Computed values

ordered Sn0.4Si0.2Ge0.4 (space group #8) was studied in BEEF-vdW, where its mean density of states in a window of roughly ±0.2 eV centred on EF equals 0.061 states/eV per atom.
Within r2SCAN meta-GGA, Zn2CdGe3As6 (space group #5) is found to have a lowest optical phonon frequency at Γ (imaginary shown as negative) of 57.71 1/cm.
Within sX-LDA, ordered Hg2Se0.5S0.5Po (space group #82) is found to have a calculated electronic band gap of 0.0 eV.
Within MACE-MPA-0 (machine-learned potential), SrPb2SnO (space group P4/mmm) (on the lattice of Ba2SrSnO) (remark: without LO-TO splitting) is found to have a highest optical phonon frequency at Γ of 176 1/cm.